{"formula": "Co8MnY3", "sg": "R3m", "xc": "DFT-r2SCAN", "magnetic moment per atom [μB per atom]": 1.19}
{"formula": "MgNi4O9", "sg": "P2/c", "xc": "r²SCAN+U", "shear modulus of elasticity [GPa]": 27, "E [GPa]": 72}
{"formula": "(001)-oriented TiHf4N4 surface", "sg": "I4/m", "xc": "DFT-PBEsol", "surface energy [J/m²]": 1.71}
{"formula": "cubic zirconium trialuminide", "case": "spin-orbit: if heavy", "xc": "anisotropic Eliashberg theory in r²SCAN", "anisotropic Eliashberg T_c (r2SCAN, with any spin-orbit correction) [K]": 0.7}